{"compound": "Ga7N3Sb4", "space_group": "R3, rhombohedral", "method": "PET-OMAD-S (machine-learned potential)", "elastic constant C44 [GPa]": 32.42, "largest normal-mode wavenumber at the simulation cell's Brillouin-zone center [cm-1]": 502.5, "Hill-averaged Poisson ratio": 0.283, "longitudinal sound velocity vl (polycrystalline) [km/s]": 4.704, "polycrystalline transverse sound velocity [km/s]": 2.588, "θD^el [K]": 320.4}
{"compound": "AlGaMn", "space_group": "Amm2, orthorhombic", "system": "Zn at the Al position (site 1 of 2), 1 in 12", "method": "PBEsol+DMFT", "largest long-lived d-shell local moment in the paramagnetic state [μB]": 1.298, "largest unscreened (instantaneous) d-shell local moment [μB]": 2.271}
{"compound": "AgAu2", "space_group": "I4/mmm, tetragonal", "system": "neutral Ag vacancy, 27-atom cell, Ag-rich", "method": "DFT-r2SCAN", "remark": "doubtful", "defect formation energy [eV]": 0.70}
{"compound": "Ga5AlN4P2", "space_group": "R3", "system": "neutral N interstitial, 24-atom cell", "method": "r2SCAN+D3(BJ)-ATM", "net magnetic moment of the simulation cell (spin only) [μB]": 1, "largest local magnetic moment (spin contribution) [μB]": 0.374}
{"compound": "Ba3InO", "space_group": "Pm-3m, cubic", "system": "N at the O position, 12.5% N", "method": "DFT-HSE06", "electronic density of states near the Fermi level (within about 0.4 eV) [states/eV per atom]": 0.720}
{"compound": "As3SeTe4Y8", "space_group": "R-3m, rhombohedral", "system": "neutral Y vacancy (next to 3 As and 3 Te), 32-atom cell", "method": "r2SCAN+SOC", "electronic density of states near the Fermi level (within about 0.4 eV) [states/eV per atom]": 0.334}
{"compound": "MgNa2Se4Zr", "space_group": "P2/m, monoclinic", "system": "neutral Mg vacancy, 32-atom cell", "method": "DFT-r2SCAN", "remark": "doubtful", "net magnetic moment of the simulation cell (spin only) [μB]": 0.490, "largest local magnetic moment (spin contribution) [μB]": 0.058}
{"compound": "HfZr2Ta3N6", "space_group": "P3m1", "system": "Na substituting for Ta (site 1 of 3), 1 in 12", "method": "DFT-r2SCAN", "remark": "doubtful", "substitution energy E_sub [eV]": 2.08}
{"compound": "CsKS", "space_group": "Pnma, orthorhombic", "method": "DFT-HSE06", "onset energy of strong light absorption (abs. coeff. 10/μm) [eV]": 4.303, "power reflection coefficient at 589 nm [%]": 10.54, "refractive index at a wavelength of 589 nm": 1.961, "Im(ñ) at 589 nm": 0.000, "refractive index at a wavelength of 193 nm": 1.607, "Im(ñ) at 193 nm": 1.076}
{"compound": "CoGe2ScZr", "space_group": "C2/m, monoclinic", "method": "DFT-PBEsol", "bulk modulus B [GPa]": 140}
{"compound": "LaPdCd", "space_group": "P-62m", "system": "(10-10) surface, 13.2 Å film", "method": "DFT-r2SCAN", "theoretical band gap [eV]": 0.00}
{"compound": "Pb4S4SeSn", "space_group": "Cm, monoclinic", "method": "DFT-HSE06", "theoretical largest spacing between adjacent energy levels near the Fermi level [eV]": 0.632, "theoretical energy gap between occupied and unoccupied states [eV]": 0.632}
{"compound": "CoNi5(11-20) surface", "space_group": "P-6m2, hexagonal", "system": "4.9 Å film", "method": "DFT-PBEsol", "electronic density of states near the Fermi level (within about 0.2 eV) [states/eV per atom]": 1.713, "spin polarization near EF [%]": -81.79, "largest local magnetic moment (spin contribution) [μB]": 1.950}
{"compound": "Cu2Si2U", "space_group": "I4/mmm, tetragonal", "system": "La at the U position, 1 in 5", "method": "HSE12s", "electronic density of states near the Fermi level (within about 0.4 eV) [states/eV per atom]": 0.281, "spin polarization near EF [%]": 39.28, "net magnetic moment of the simulation cell (spin only) [μB]": 10.92, "largest local magnetic moment (spin contribution) [μB]": 2.428}
{"compound": "ScGaN2", "space_group": "R-3m", "system": "neutral Sc vacancy, 28-atom cell", "method": "DFT-r2SCAN", "mean outward relaxation of the nearest neighbours around the defect [Å]": 0.103, "maximum change in position of a host atom [Å]": 0.108}
{"compound": "Al2Mn4TaTi", "space_group": "P4/mmm, tetragonal", "method": "DFT-r2SCAN", "remark": "doubtful", "electronic density of states near the Fermi level (within about 0.4 eV) [states/eV per atom]": 0.680, "spin polarization near EF [%]": -16.78, "largest local magnetic moment (spin contribution) [μB]": 3.094, "ΔE_mix vs. Fm-3m TiMn2Al and Fm-3m TaMn2Al [meV per atom]": -2.157}
{"compound": "Co3Sn4(0001) surface", "space_group": "R-3m, rhombohedral", "system": "8.8 Å film", "method": "DFT-r2SCAN", "theoretical band gap [eV]": 0.00}
{"compound": "Pt5NiGe4", "space_group": "Amm2", "method": "EV93", "electronic density of states near the Fermi level (within about 0.4 eV) [states/eV per atom]": 0.413}
{"compound": "AgAlCuTi", "space_group": "P4mm, tetragonal", "method": "DFT-r2SCAN", "unit cell dimension a [Å]": 2.852, "c-axis lattice parameter [Å]": 7.399}
{"compound": "YVO4", "space_group": "I41/amd", "system": "Re substituting for Y, 1 in 8", "method": "r2SCAN+rVV10", "net magnetic moment of the simulation cell (spin only) [μB]": 4, "largest local magnetic moment (spin contribution) [μB]": 1.615}
{"compound": "kesterite Cu2Se4SnZn", "space_group": "I-4, tetragonal", "system": "Rh at the Cu position (site 2 of 2), 1 in 10", "method": "DFT-r2SCAN", "remark": "doubtful", "substitution energy E_sub [eV]": 1.59}
{"compound": "Ca2InO6Os", "space_group": "P21/c, monoclinic", "system": "Al at the In position, 1 in 4", "method": "DFT-PBEsol", "remark": "not the ground state", "largest local magnetic moment (spin contribution) [μB]": 1.493}
{"compound": "BaMg6Zn4", "space_group": "P-6m2, hexagonal", "system": "neutral Mg vacancy (11-fold site), 33-atom cell", "method": "DFT-PBEsol", "electronic density of states near the Fermi level (within about 0.4 eV) [states/eV per atom]": 0.455}
{"compound": "AgIr2Mg6(11-20) surface", "space_group": "P-3m1, trigonal", "system": "4.5 Å film", "method": "DFT (LDA)", "electronic density of states near the Fermi level (within about 0.2 eV) [states/eV per atom]": 0.340}
{"compound": "As3Ga8N2PSb2", "space_group": "C2, monoclinic", "method": "DFT-r2SCAN", "V/N [Å^3/atom]": 20.1}
{"compound": "Be2Zn3S3Se2", "space_group": "R3m", "method": "DFT-HSE06", "theoretical largest spacing between adjacent energy levels near the Fermi level [eV]": 3.172, "theoretical energy gap between occupied and unoccupied states [eV]": 3.172}
{"compound": "IrV11(001) surface", "space_group": "Immm, orthorhombic", "system": "18.7 Å film", "method": "DFT-PBEsol", "theoretical band gap [eV]": 0.00}
{"compound": "B12Pu", "space_group": "Fm-3m, cubic", "method": "DFT-PBEsol", "V/N [Å^3/atom]": 7.8}
{"compound": "Al5Co2Ta", "space_group": "I4/mmm, tetragonal", "method": "PBEsol+SOC", "electronic density of states near the Fermi level (within about 0.2 eV) [states/eV per atom]": 0.219}
{"compound": "BaLa5Sb6", "space_group": "C2/m, monoclinic", "method": "HSEsol", "electronic density of states near the Fermi level (within about 0.4 eV) [states/eV per atom]": 0.449}
{"compound": "AlCu3(0001) surface", "space_group": "P63/mmc, hexagonal", "system": "8.4 Å film", "method": "PET-OMat-S (machine-learned potential)", "surface energy [J m-2]": 1.36}
{"compound": "CoMn3Si(001) surface", "space_group": "P213, cubic", "system": "9.0 Å film", "method": "PET-OMat-S (machine-learned potential)", "surface energy [J m-2]": 2.52}